First-principles data

crystal, symmetry, system, functional, remark, result
rock salt-type AlN:Lu (33.3% of cations), -, "fully relaxed, single Al₃₂Lu₁₆N₄₈ SQS", r2SCAN+rVV10, not checked against measurements, a 4.333 Å
interstitial Mo in amorphous Zr₂Al₂O₇, -, "charge: +3, configurational average over supercells", r2SCAN meta-GGA, a learned potential made the glass; a saddle is unconfirmed, Bader charge of Mo at the migration saddle point 1.77 e; net spin moment at the transition state of migration 3 μB; minimum Mo–neighbour separation at the saddle point of the migration path 1.96 Å; strain energy of the glass at the transition state of migration 8.08 eV
"hydroxylated monoclinic HfO2(-111), with 2.3 terminal OH and 2.3 bridging OH per nm²", -, "Cl atom (bonded to Al) of intact adsorbed AlCl3, coverage 0.76 per nm²", HSE06 ΔSCF on r2SCAN+rVV10 geometries, not checked against measurements, "E_B(Cl 2p3/2) − E_B(Cl 2p3/2, Cl bonded to Al in AlCl₃ gas) -3.51 eV"
amorphous Zr2Al2O7, -, "reaction Al-O + H2O → Al-OH + H-O of one molecule with one Al-O bond, at one 1.81 Å bond picked as typical, with the attacked Al bonded to 5 O, and the leaving O to 1 Al and 2 Zr at angles of 112° and 133° to the bond", PBE0-D3(BJ) on r2SCAN+rVV10 geometries, a learned potential made the glass, theoretical supercell bandgap at the Γ point prior to insertion of the molecule 5.81 eV; theoretical reactant-state energy gap of the cell at the Gamma point (molecule alongside) 5.92 eV
HI* → H* + I* on O-precovered Mo(110) (10.7 O/nm²), -, 1.12 nm² surface supercell, rev-vdW-DF2, the layer has a lower arrangement that the search missed; the saddle is mainly another motion than the bond's breaking, "d(I–H) at the transition state for the bond being cleaved 1.70 Å; absolute value of the transition-state imaginary frequency, frozen slab 464 cm^-1; net charge on the adsorbate at the saddle point (Bader partitioning) 0.10 e; zero-point vibrational energy correction to the forward reaction barrier -0.05 eV"
decomposition of adsorbed SiClN(C(CH₃)(NCH₃))(CH₃) to adsorbed SiN(C(CH₃)(NCH₃))(CH₃) and an adsorbed chlorine atom on the silicon-terminated (111) surface of CoSi₂, -, -, optB88-vdW//rev-vdW-DF2, the same calculation in rev-vdW-DF2 missed its lab check, activation barrier relative to the adsorbed reactant 1.34 eV
an isolated pair of neutral Cu and Tc atoms, -, "lowest electronic state found, classical scattering by the repulsive part of the potential, by centre-of-mass energy", scalar-relativistic r2SCAN, not checked against measurements, diffusion cross section at 100 eV 3.89 Å²; diffusion cross section at 300 eV 2.46 Å²; diffusion cross section at 1000 eV 1.39 Å²; diffusion cross section at 3000 eV 0.757 Å²
Ta(NH₃)F* → Ta(NH₃)* + F* on the N-terminated ε-TaN(101̄1) surface, -, -, optB88-vdW//rev-vdW-DF2, the same calculation in rev-vdW-DF2 missed its lab check, activation barrier relative to the adsorbed reactant 1.01 eV
W(110) (clean surface), -, "reaction [C2H3O2]* + Mo(NMe2)4 → NMe2* + [C2H3O2]Mo(NMe2)3* (Mo(NMe2)4 = tetrakis(dimethylamido)molybdenum) at a full inhibitor layer of acetic acid (bound by AcOH → C2H3O2* + ½ H2; 7.4 per nm²), less one molecule per cell,, 1.48 nm² periodic slab, gas held at 10 Pa", transition-state theory on optB88-vdW//r2SCAN+rVV10, "not checked against measurements; a structure isn't fully relaxed; from a constrained structure, not a true saddle; with estimated vibrations", "lg(k/s⁻¹) for the reaction starting from the adsorbed state, 250 °C -54.6"
amorphous InGaZnO₄ cooled from the melt at 3 K/ps, -, "Zn atom (bonded to 6 O; 3.46 Å from the defect) at an O vacancy (charge +2; the missing O was bonded to 2 In and 2 Ga; nearest metals Ga at 2.0 Å, Ga at 2.3 Å, In at 2.5 Å, In at 2.5 Å and Ga at 3.0 Å)", r2SCAN meta-GGA, "not checked against measurements; a learned potential made the glass; without the cell's charged background, about 0.2 eV higher per unit of positive charge; with the core hole its sign may differ", initial-state Zn 1s core-level binding energy shift relative to the Zn average in the defect-free film -0.37 eV; initial-state ΔBE(Zn 1s) vs. the same atom without the defect -0.23 eV
bare Ru(0001) versus amorphous HfO2 with 6.7 OH per nm², -, "initial uptake of (cyclopentadienyl)trimethoxohafnium after the inhibitor bis(dimethylamino)dimethylsilane (100 Pa; a full layer wherever it stays), precursor at 10 Pa", transition-state theory on optB88-vdW//r2SCAN+rVV10 (no better than guessing on published processes), "r2SCAN+rVV10 missed its lab check on sticking probabilities; first steps on ideal surfaces, not a film's selectivity; one patch of a glass that a learned potential made; this approach missed its lab check on selectivity; uptake on HfO2 is rough; uptake on Ru(0001) may be too high", log10 uptake rate on Ru(0001) minus log10 uptake rate on HfO₂ at 150 °C -2.6; log10 uptake rate on Ru(0001) minus log10 uptake rate on HfO₂ at 250 °C -1.9; log10 uptake rate on Ru(0001) minus log10 uptake rate on HfO₂ at 350 °C -1.3
two-atom system of uncharged Rb and Ag in free space, -, "lowest-lying state found, unrestricted orbitals", scalar-relativistic r2SCAN, -, expectation value of the total spin-squared operator S² at r = 0.3 Å 2.00; expectation value of the total spin-squared operator S² at r = 0.35 Å 0.28; expectation value of the total spin-squared operator S² at r = 0.4 Å 2.00; expectation value of the total spin-squared operator S² at r = 0.45 Å 6.00; expectation value of the total spin-squared operator S² at r = 0.5 Å 2.02; expectation value of the total spin-squared operator S² at r = 0.6 Å 2.01
monolayer of MoS2, -, "one impact of a neutral 25 eV H atom, incident along the normal, aimed at a point 0.1 Å from the highest Mo atom, on a line that passes 1.77 Å from S at the top and 1.80 Å from S at the top, slab at 0 K, depths below the host's highest atom, negative above it", r2SCAN molecular dynamics, "one trajectory, not a mean", total kinetic energy of the slab atoms after 5.2 fs 0.30 eV; total kinetic energy of the slab atoms after 6.3 fs 0.99 eV; total kinetic energy of the slab atoms after 7.3 fs 1.03 eV; total kinetic energy of the slab atoms after 8.2 fs 1.03 eV; total kinetic energy of the slab atoms after 10 fs 0.99 eV; total kinetic energy of the slab atoms after 11 fs 0.96 eV
an isolated pair of neutral Al and Mn atoms, -, "lowest electronic state found, head-on collision, by centre-of-mass energy", scalar-relativistic r2SCAN, not checked against measurements, minimum interatomic separation R_min in a collision at 1 eV 1.806 Å; minimum interatomic separation R_min in a collision at 3 eV 1.651 Å; minimum interatomic separation R_min in a collision at 10 eV 1.404 Å; minimum interatomic separation R_min in a collision at 30 eV 1.155 Å; minimum interatomic separation R_min in a collision at 100 eV 0.897 Å; minimum interatomic separation R_min in a collision at 300 eV 0.657 Å
surface site with coordination number 5 on α-AlF₃(011̄2), -, "reaction Al(CH3)3* → Al vacancy + Al(CH3)3(g) at a top Al atom (originally bonded to 5 F), surface unit cell of 1.92 nm²", r2SCAN+rVV10, not checked against measurements; a state may be metastable; includes a rearrangement of the surface, energy to desorb the etch product 2.45 eV
w-AlN:B with B at 8.33% of cation sites, -, "(0001) film, biaxial strain ε = +1%, one quasi-random cation arrangement in an Al₄₄B₄N₄₈ cell", GGA-PBEsol, not checked against measurements, open-circuit longitudinal sound velocity along the c axis 10.72 km/s
amorphous In-Ga-Zn-O (In:Ga:Zn = 4:2:3), -, "O atom (bonded to 1 In, 1 Ga and 1 Zn at 1.80 to 2.14 Å), sample 6, generated by quenching, no defect introduced", LAK on r2SCAN geometries, such values missed their lab check; a learned potential made the glass, oxygen-17 quadrupolar coupling C_Q 3.66 MHz
silicon-rich hydrogenated amorphous silicon nitride (SiN:H) with 13% H (modelled as Si52N56H16), -, "reaction Si-Si + H2O → Si-OH + H-Si of one molecule with one Si-Si bond, at one 2.6 Å bond picked for a low transition state, with the attacked Si bonded to 2 N and 2 Si, and the leaving Si to 1 N and 3 Si at angles of 109°, 112° and 126° to the bond, in the product", r2SCAN+rVV10, the glass is a bond-switching model, Bader effective charge of the Si being attacked 2.42 e; AIM charge on the departing silicon atom 1.58 e; Bader charge of the molecule-derived O -1.44 e; q_Bader(transferred H) -0.67 e
gas-phase dissociative ionization e⁻ + MoCl3(NEtMe) → MoCl2(NEtMe)⁺ (rearranged) + Cl + 2 e⁻, -, -, B2GP-PLYP-D3(BJ)//ωB97X-D3(BJ), not checked against measurements; spin-contaminated, thermodynamic energy threshold E_thr at 0 K 11.11 eV
the aqueous cleavage of the B-O bond of [B(OH)3-OSiH3]⁻ (a cluster model of borosilicate glass) by F⁻, -, "3 further explicit waters, etchant at 1 mol/L, dissociative path", ωB97M-V/SMD//B3LYP-D4, this method missed its lab check; the change with temperature is unreliable; continuum solvation is poor at so high a charge, ΔG‡ at 80 °C (maximum rise in G from the reactants or any prior minimum) 72.7 kJ mol⁻¹; log10(k_Eyring/s⁻¹) per bond at 80 °C with 1 mol/L etchant 2.1
amorphous In-Ga-Zn oxide (In:Ga:Zn = 1:3:6), -, "O atom (bonded to 1 Ga and 2 Zn; 2.64 Å from the defect) at an O vacancy (charge 0; the missing O was bonded to 2 Ga and 1 Zn; nearest metals Ga at 1.3 Å, Ga at 1.3 Å, Zn at 3.0 Å, Zn at 3.0 Å and Zn at 3.5 Å)", HSE06 on r2SCAN geometries, such values missed their lab check; a learned potential made the glass; includes a lasting rearrangement of the glass, oxygen-17 quadrupolar coupling C_Q 4.54 MHz
C segregant at the Σ11 (113)[11̄0] STGB in fcc Cu, -, solute coverage of one atom per 0.85 nm², r2SCAN meta-GGA, not checked against measurements, "solute segregation energy at the fracture surface, lowest-energy site of both surfaces, relative to an interstitial site in bulk Cu (negative means attraction to the surface) -0.81 eV"
tantalum (Ta), "Im3̄m, cubic", "monocrystalline, zero surface specularity, mean over crystallographic orientations", RPBE + a Boltzmann size-effect model, -, electrical resistivity as a 5 nm thin film at 295 K 18.2 μΩ-cm; electrical resistivity as a 10 nm thin film at 295 K 16.0 μΩ-cm; electrical resistivity as a 20 nm thin film at 295 K 14.9 μΩ-cm; electrical resistivity as a 50 nm thin film at 295 K 14.3 μΩ-cm
"ZrO₂ + 3.12 at.% Ba (cation basis), orthorhombic Pbca, antipolar, with 1.56% of O sites empty to balance the dopant charge", -, "epitaxially strained to the (111) plane of the polar phase at -2% biaxial strain, in its own lowest-energy orientation, single Zr₃₁BaO₆₃ SQS", DFT-LDA, not checked against measurements, "energy difference from the polar Pca2_1 film, E − E_film(Pca2_1) -25.0 meV per formula unit"